Ca2PdPt in Fm-3m by r²SCAN -> electronic density of states at the Fermi level N(E_F) 0.21 per eV per atom
orthorhombic LaMgPdZn2 intermetallic in Imm2 by r²SCAN -> electronic density of states at the Fermi level N(E_F) 0.60 per eV per atom
CdI2-type nickel ditelluride by r2SCAN+rVV10 -> electronic density of states at the Fermi level N(E_F) 0.52 per eV per atom
orthorhombic Y2Zn5Al3 intermetallic in Ibam by r²SCAN -> electronic density of states at the Fermi level N(E_F) 0.33 per eV per atom